First-principles data

| Crystal | Space group | System | Method | Result |
|---|---|---|---|---|
| NbSnS3Se | P3m1, no. 156 | - | vdW-DF | electronic density of states near the Fermi level (within about 0.2 eV) 0.402 states/eV per atom |
| SrBi4O6Br2 | I4/mmm, no. 139 | - | DFT (r2SCAN) | electronic density of states near the Fermi level (within about 0.4 eV) 0.137 states/eV per atom |
| ZnSnP14 | Pnma, no. 62 | -1.5% uniaxial deformation along [010] | DFT (r2SCAN) | volume per atom 21.0 Å3/atom |
| Pt6GaGe | I-42m, no. 121 | - | hybrid DFT (HSE06) | volume per atom 15.0 Å3/atom |
| Ba2Cu2AsSbF2 | P4mm, no. 99 | ε_biax = -1.2% in the (001) plane | PET-MAD-S 1.6 (machine-learned potential) | energy relative to the unstrained structure 0.934 meV per atom; mean biaxial stress (tension positive) -0.625 GPa |
| Au3Mg | I4/mmm, no. 139 | ε = +2% along [001], all other strain components zero | OFR2 | electronic density of states near the Fermi level (within about 0.2 eV) 0.299 states/eV per atom; average band velocity magnitude at E_F 11.37 10⁵ m/s; energy relative to the unstrained structure 3.341 meV per atom; uniaxial stress σ (positive in tension) 3.139 GPa |
| Nb2Rh2AlSb | I-42d, no. 122 | - | DFT (r2SCAN) | bulk modulus 171 GPa |
| Zr4AgIn3 | P4/mmm, no. 123 | - | SevenNet-0 (machine-learned potential) | lowest optical phonon frequency at Γ (imaginary shown as negative) 42.96 1/cm |